Task: estimate the DFT-PBE result for orthorhombic In$_3$GaAsSb$_3$ in Pmm2 (in the In$_3$GaPSb$_3$ lattice).
Answer: mean nearest-neighbour (NN) spacing 2.729 angstrom and mean distance between the arsenic site and the 4 closest atoms 2.643 angstrom